We ran PBE+rVV10L on orthorhombic NiGe (space group Pnma) and found that its density of states within about 0.4 eV of the Fermi level is 0.337 states/eV per atom.
We ran DFT (PBEsol) on a neutral Ta-on-Nb antisite defect (site 1 of 4) in monoclinic HfTaNb4N6 (space group Pm) (supercell size: 24 atoms, reference: pure elements) and found that its defect formation energy is 0.05 eV.
We ran r2SCAN meta-GGA on a neutral O interstitial in TiTaWN3 (space group P3m1) (24-atom cell, from the pure elements) and found that its defect formation energy is 3.58 eV.
We ran DFT (PBE) on the (100) surface of tetragonal TiIrO4 (space group I-4m2) (film 7.7 angstroms in thickness) and found that its work function is 5.84 eV.